AlGaO$_{3}$ (No. 160), +2% equibiaxial strain in (0001), other strain components zero; PBE+D4; hole mass (harmonic mean over directions) 0.704 m_e; energy relative to the unstrained cell 12.57 meV/atom; mean in-plane stress, positive in tension 9.860 GPa
HfSe$_{2}$ (No. 122); PBEsol (remark: doubtful); hole mass (harmonic mean over directions) 2.146 m_e
NaBiZr2O6 (P4/mmm); PBEsol (remark: doubtful); hole mass (harmonic mean over directions) 1.657 m_e
Hf$_{4}$S$_{7}$Se (No. 160); PBEsol (remark: doubtful); hole mass (harmonic mean over directions) 0.346 m_e
AlGaN$_{2}$ (No. 26), uniaxial [010] strain of -2%; PBEsol; hole mass (harmonic mean over directions) 0.663 m_e; energy relative to the unstrained cell 4.067 meV/atom; uniaxial stress, positive in tension -5.915 GPa
GaInCu$_{2}$O$_{4}$ (No. 12), at 7.5 gigapascals; mBJ (remark: doubtful); hole mass (harmonic mean over directions) 3.266 m_e
GeSn3O4 (P4mm), on the lattice of CdSn3O4; r²SCAN; hole mass (harmonic mean over directions) 1.635 m_e
NaMoCs$_{2}$F$_{6}$ (No. 225); r²SCAN (remark: doubtful); hole mass (harmonic mean over directions) 8.721 m_e
AgScO$_{2}$ (No. 160); PBEsol (remark: doubtful); hole mass (harmonic mean over directions) 3.200 m_e
SnSi$_{4}$Ge$_{5}$ (No. 44); PBE; hole mass (harmonic mean over directions) 0.098 m_e
VNbO$_{5}$ (No. 8), +4.5% [010]/[100] shear strain; PBE+U; hole mass (harmonic mean over directions) 2.078 m_e; energy relative to the unstrained cell 2.035 meV/atom; shear stress 1.060 GPa
SnSSe (No. 8), +2% equibiaxial strain in (001), other strain components zero; r²SCAN+D3(BJ); hole mass (harmonic mean over directions) 0.476 m_e; energy relative to the unstrained cell 5.197 meV/atom; mean in-plane stress, positive in tension 1.659 GPa
GeSe, sheet, +6% biaxial strain in its plane; r²SCAN; hole mass (harmonic mean over directions) 0.443 m_e
NZP-type Ti$_{4}$CaP$_{6}$O$_{24}$, +2.25% axial strain along [0001] at fixed cross-section; PW91 (remark: doubtful); hole mass (harmonic mean over directions) 5.715 m_e
GeSi$_{2}$O$_{6}$ (No. 5); GLLB-SC (remark: doubtful); hole mass (harmonic mean over directions) 4.192 m_e
high quartz (SiO$_{2}$), +3% axial strain along [0001] at fixed cross-section; PBE+D3(BJ) (remark: doubtful); hole mass (harmonic mean over directions) 2.498 m_e
InBCO, 2D slab; GLLB-SC; hole mass (harmonic mean over directions) 0.378 m_e
TiHf$_{3}$O$_{8}$ (No. 25); PBEsol; hole mass (harmonic mean over directions) 1.563 m_e
WSnNa$_{6}$O$_{8}$ (No. 3), +2.4% equibiaxial strain in (001), other strain components zero; PBEsol (remark: doubtful); hole mass (harmonic mean over directions) 2.625 m_e
Al$_{3}$GaIn$_{2}$N$_{6}$ (No. 8); PBEsol; hole mass (harmonic mean over directions) 0.593 m_e
Ti$_{2}$ZnMgO$_{6}$ (No. 146), +1% (0001) biaxial strain; WC (remark: doubtful); hole mass (harmonic mean over directions) 2.124 m_e
rutile SnO2 (P42/mnm), at 8 GPa; LDA; hole mass (harmonic mean over directions) 1.335 m_e
GeZr$_{2}$TiO$_{8}$ (No. 12), at the lattice parameters of HfZr$_{2}$TiO$_{8}$; PBE; hole mass (harmonic mean over directions) 1.970 m_e
In8Te2Se3S3 (Pm), +1% biaxial strain in the (001) plane; PBE+D3(BJ) (remark: doubtful: the gap is so narrow that the bands may be inverted); hole mass (harmonic mean over directions) 0.118 m_e
LuScO$_{3}$ (No. 164); optB88-vdW; hole mass (harmonic mean over directions) 0.885 m_e
h-BN (No. 194), uniaxial [11$\bar{2}$0] strain of +0.8%; rev-vdW-DF2 (remark: doubtful); hole mass (harmonic mean over directions) 1.160 m_e
AlIn$_{5}$P$_{6}$ (No. 115); PBEsol; hole mass (harmonic mean over directions) 0.166 m_e; shear modulus (Hill average) 34.10 GPa; Young's modulus (Hill average) 87.97 GPa; elastic constant C11 123.2 GPa; elastic constant C12 32.11 GPa
CuGaCl4 (Cmmm), at 6 GPa; PBEsol+D3 (remark: doubtful); hole mass (harmonic mean over directions) 1.835 m_e
AlIn$_{3}$P$_{3}$As (No. 39), uniaxial [010] strain of +1%; PBEsol; hole mass (harmonic mean over directions) 0.159 m_e; energy relative to the unstrained cell 0.616 meV/atom; uniaxial stress, positive in tension 0.903 GPa
Zn$_{4}$Cd$_{2}$S$_{3}$Te$_{3}$ (No. 8); PBE (remark: doubtful); hole mass (harmonic mean over directions) 0.202 m_e
YSc2GaN4 (R-3m); TPSS; hole mass (harmonic mean over directions) 0.575 m_e
SnMg$_{2}$SiO$_{6}$ (No. 146); PBEsol; hole mass (harmonic mean over directions) 2.012 m_e